Simulation summary

a-In–Ga–Zn–O with cation ratio In:Ga:Zn = 3:2:1, O atom (bonded to 2 In, 1 Ga and 1 Zn at 1.87 to 2.23 Å), defect-free, melt-quenched sample 5 by r²SCAN with semicore states (remark: such values missed their lab check; a learned potential made the glass) -> ¹⁷O quadrupole coupling constant (C_Q) -2.88 MHz
amorphous In-Ga oxide (In:Ga = 1:5), O atom (bonded to 3 Ga; 2.43 Å from the defect) at an O vacancy with one H 3.2 Å away (charge -1; as H on metal; the missing O was bonded to 3 Ga; the metals nearest to the vacant site are Ga at 1.6 Å, In at 1.8 Å, Ga at 2.1 Å, Ga at 3.1 Å and Ga at 3.4 Å) by LAK on r²SCAN geometries (remark: such values missed their lab check; a learned potential made the glass; metals trap two of the electrons, and in HSE06 such forms are almost never as stable as charge +1) -> ¹⁷O quadrupole coupling constant (C_Q) 6.05 MHz
a-In–Ga–Zn–O with cation ratio In:Ga:Zn = 5:1:6, O atom (bonded to 1 In, 1 Ga and 1 Zn; 3.83 Å from the defect) at an O vacancy (charge +2; the missing O was bonded to 2 In and 2 Zn; nearest metals Zn at 2.1 Å, In at 2.2 Å, In at 2.6 Å, Zn at 2.8 Å and Zn at 3.1 Å) by r²SCAN (remark: such values missed their lab check; a learned potential made the glass) -> ¹⁷O quadrupole coupling constant (C_Q) 5.01 MHz, ηQ 0.43
amorphous In-Ga oxide (In:Ga = 3:1), O atom (bonded to 2 In and 1 Ga; 3.56 Å from the defect) at interstitial H (charge -1; as H on metal; nearest metals Ga at 1.6 Å, In at 2.4 Å, In at 3.1 Å, In at 3.3 Å and Ga at 3.6 Å) by r²SCAN (remark: such values missed their lab check; a learned potential made the glass; usually not the lowest form at this charge; includes a lasting rearrangement of the glass) -> ¹⁷O quadrupole coupling constant (C_Q) 5.50 MHz, ηQ 0.20
amorphous Ga-Zn oxide (Ga:Zn = 2:1), O atom (bonded to 2 Ga and 1 Zn; 3.08 Å from the defect) at interstitial H (charge -1; as H on metal; nearest metals Ga at 1.6 Å, Ga at 2.7 Å, Zn at 2.8 Å, Zn at 3.0 Å and Ga at 3.0 Å) by HSE06 on r²SCAN geometries (remark: such values missed their lab check; a learned potential made the glass; usually not the lowest form at this charge; includes a lasting rearrangement of the glass) -> ¹⁷O quadrupole coupling constant (C_Q) 5.46 MHz
indium gallium oxide (amorphous, 1 In per 2 Ga), O atom (neighbours Ga at 1.82 Å (which has 3 O), Ga at 1.89 Å (5 O), In at 2.10 Å (6 O); 2.7 Å from the defect) at an O vacancy (charge 0; the missing O was bonded to 3 Ga; nearest metals Ga at 1.4 Å, Ga at 1.6 Å, Ga at 2.3 Å, In at 3.2 Å and In at 3.7 Å) by HSE06 on r²SCAN geometries (remark: such values missed their lab check; a learned potential made the glass; includes a lasting rearrangement of the glass) -> ¹⁷O quadrupole coupling constant (C_Q) 4.85 MHz, ηQ 0.60
a-In–Ga–Zn–O with cation ratio In:Ga:Zn = 1:1:4, O atom (bonded to 1 In and 2 Zn; 3.03 Å from the defect) at an O vacancy holding one H (charge -1; as H on metal; the missing O was bonded to 1 In, 1 Ga and 2 Zn; nearest metals Ga at 1.9 Å, Zn at 2.1 Å, In at 2.4 Å, Zn at 2.6 Å and In at 3.3 Å) by LAK on r²SCAN geometries (remark: such values missed their lab check; a learned potential made the glass; it may ionize in a larger cell; metals trap two of the electrons, and in HSE06 such forms are almost never as stable as charge +1) -> ¹⁷O quadrupole coupling constant (C_Q) 5.05 MHz
indium zinc oxide (amorphous, 1 In per 5 Zn), O atom (bonded to 1 In and 2 Zn; to 1 In and 3 Zn without the defect; 3.09 Å from the defect) at an O vacancy (charge 0; the missing O was bonded to 1 In and 3 Zn; nearest metals Zn at 1.7 Å, Zn at 1.7 Å, Zn at 1.7 Å, In at 2.5 Å and In at 3.4 Å) by r²SCAN (remark: such values missed their lab check; a learned potential made the glass; the sign means little, as η is near 1) -> ¹⁷O quadrupole coupling constant (C_Q) 3.92 MHz, ηQ 0.96
amorphous InGaZnO4 (cooled at 3 K/ps), O atom (bonded to 2 In, 1 Ga and 1 Zn at 1.97 to 2.12 Å), defect-free, quenched sample 6 by LAK on r²SCAN geometries (remark: such values missed their lab check; a learned potential made the glass) -> ¹⁷O quadrupole coupling constant (C_Q) -1.70 MHz
a-In–Ga–Zn–O with cation ratio In:Ga:Zn = 1:3:2, O atom (bonded to 2 In and 1 Zn; to 2 In and 2 Zn without the defect; 3.78 Å from the defect) at interstitial H (charge +1; as a hydroxyl; nearest metals Ga at 2.3 Å, Zn at 2.4 Å, Zn at 2.4 Å, Ga at 2.7 Å and Zn at 2.7 Å) by r²SCAN (remark: such values missed their lab check; a learned potential made the glass) -> ¹⁷O quadrupole coupling constant (C_Q) 4.13 MHz, ηQ 0.43
a-In–Ga–Zn–O with cation ratio In:Ga:Zn = 2:3:1, O atom (bonded to 2 In, 1 Ga and 1 Zn at 1.85 to 2.36 Å), defect-free, melt-quenched sample 3 by LAK on r²SCAN geometries (remark: such values missed their lab check; a learned potential made the glass) -> ¹⁷O quadrupole coupling constant (C_Q) 3.82 MHz
a-In–Ga–Zn–O with cation ratio In:Ga:Zn = 5:1:3, O atom (bonded to 1 In and 3 Zn; 2.81 Å from the defect) at an O vacancy holding one H (charge -1; as H on metal; the missing O was bonded to 3 In and 1 Zn; nearest metals In at 2.0 Å, In at 2.0 Å, Zn at 2.3 Å, In at 2.5 Å and In at 3.7 Å) by HSE06 on r²SCAN geometries (remark: such values missed their lab check; a learned potential made the glass; it may ionize in a larger cell; metals trap two of the electrons, and in HSE06 such forms are almost never as stable as charge +1) -> ¹⁷O quadrupole coupling constant (C_Q) 2.77 MHz